compound  case  functional  remark  adsorption energy prior to reaction (negative values indicate binding) [eV]  ΔE_rxn (separated reactants → separated products) [eV]  E_rxn at the preferred site among those considered (non-interacting reactants to non-interacting products) [eV]  ΔE (separated reactants → adsorbed products, before desorption) [eV]  gaseous product desorption energy [eV]
α-cristobalite SiO2(101) slab with 4.9 single Si–OH groups per square nanometer of surface  reaction B-O-H* + GaMe3 → B-O-GaMe2* + CH4 (next cycle's ligand exchange; following O-H* + BCl3 → O-BCl2* + HCl and then O-BCl2* + H2O → O-BCl(OH)* + HCl and then O-BCl(OH)* + H2O → O-B(OH)2* + HCl; the grafted B is bonded to one O of the surface), 1.63 nm² supercell  RPBE//r²SCAN+rVV10  not checked against measurements  0.14  -0.97  -0.96  -0.77  -0.20